DFT results

| Crystal | Symmetry | System | Method | Remark | Result |
|---|---|---|---|---|---|
| magnesia | Fm-3m, #225 | Ga_{Mg}–B_{Mg} complex, in its lowest form at each charge | hybrid DFT (HSE06) | not checked against measurements | transition level above the valence band top at a hydrostatic volume change of -1.5% (+2/0) 5.191 eV; transition level above the valence band top at a hydrostatic volume change of +1.5% (+2/0) 5.014 eV; transition level above the valence band top at -2% biaxial strain in the (001) plane in the most favourable orientation (+2/0) 5.159 eV; transition level above the valence band top at +2% biaxial strain in the (001) plane in the most favourable orientation (+2/0) 4.888 eV; transition level above the valence band top at -1% strain under uniaxial stress along [110] in the most favourable orientation (+2/0) 5.061 eV; transition level above the valence band top at +1% strain under uniaxial stress along [110] in the most favourable orientation (+2/0) 5.007 eV |
| ferroelectric orthorhombic hafnium dioxide | - | V_{O}–Zr_{Hf} complex, charge +1, spin 1/2, on the O site with 3 Hf at a mean 2.10 Å, about C1 symmetry, nucleus: Hf with 6 O at 2.01 to 2.22 Å, 3.92 Å from the atom with the most spin | r2SCAN on HSE06 geometries | the electron may be partly the host's own; the isotropic part lacks core polarization | isotropic ¹⁷⁷Hf hyperfine coupling a 49.5 MHz; axial ¹⁷⁷Hf hyperfine coupling b (A∥ = a + 2b) 6.94 MHz |